Computed values

| Compound | Symmetry | System | Theory | Remark | ¹¹⁵In isotropic hyperfine constant [MHz] | Axial component of the ¹¹⁵In hyperfine tensor, (A∥ − a_iso)/2 [MHz] |
|---|---|---|---|---|---|---|
| IGZO (InGaZnO4) | P2/m, monoclinic | defect pair of a N atom occupying an O lattice site and a vacancy on the O sublattice, Ga and Zn ordered in rows, charge 0, spin 1/2, on the O site with 2 Ga and 2 Zn at a mean 1.99 Å and the O site with 2 Ga and 2 Zn at a mean 2.03 Å, about C1 symmetry, nucleus: In with 6 O at 2.16 to 2.24 Å, 4.85 Å from the atom with the most spin | DFT-HSE06 | this charge is never the stable one; the isotropic part lacks core polarization | 41.2 | 0.51 |
| bixbyite In2O3 | Ia-3 | interstitial H next to interstitial O, charge 0, spin 1/2, about C1 symmetry, nucleus: In with 6 O at 2.13 to 2.26 Å, 2.5 Å from the atom with the most spin | DD-PBE0 on HSE06 geometries | this charge is never the stable one; the isotropic part lacks core polarization | -106 | -2.40 |